formula; symmetry; system; method; remark; surface energy per unit area [J m-2]
Ba2Ag2S2Se; C2/m; (001) surface, 17.8 Å film; MACE-MPA-0+D3(BJ) (machine-learned potential); -; 0.5
Ti2VFe; P4/mmm; (110) facet, thickness t = 4.1 Å; HSE03; doubtful: it includes the strain energy of another functional's geometry; 2.3
Li2NiO3; C2/m; (010) facet, thickness t = 4.2 Å; PET-OMat-S (machine-learned potential); -; 1.9
ordered Mg0.2Cd0.8Se; Cm; (010) facet, thickness t = 4.3 Å; hybrid DFT (HSE06); -; 0.3
K2NiF4; I4/mmm; (001) surface, 6.5 Å film; DFT (r2SCAN); not the ground state; 0.2
K4OBr2; I4/mmm; (100) facet, thickness t = 12.8 Å; DFT (PBEsol); -; 0.2
Ti2Pd2Sn; R-3m; (0001) facet, thickness t = 4.7 Å; DFT (r2SCAN); -; 1.7
Pt3Pd7; C2/m; (100) facet, thickness t = 13.7 Å; PET-OMat-S (machine-learned potential); -; 1.7
Na4UO5; I4/m; (001) facet, thickness t = 4.6 Å; DFT (PBEsol); -; 0.5
Sr2HfPbO6; P21/c; (010) surface, 11.8 Å film; SevenNet-0+D3(BJ) (machine-learned potential); -; 1.3
InSn3; I4/mmm; (100) facet, thickness t = 4.7 Å; DFT (PBEsol); -; 0.4
CoPt3; I4/mmm; (100) facet, thickness t = 3.8 Å; DFT (r2SCAN); -; 2.1
GdMn2Si2; I4/mmm; (100) facet, thickness t = 7.7 Å; hybrid DFT (HSE06); doubtful: it includes the strain energy of another functional's geometry; 1.7
Ti3Ru; Immm; (010) facet, thickness t = 13.3 Å; PET-OMAD-S (machine-learned potential); -; 2.1
SrCuMnTe3; P2_1/m; (010) facet, thickness t = 4.1 Å; DFT (r2SCAN); -; 0.3
Ti4MoCo3; P4/mmm; (110) facet, thickness t = 4.3 Å; HSE12; doubtful: it includes the strain energy of another functional's geometry; 2.2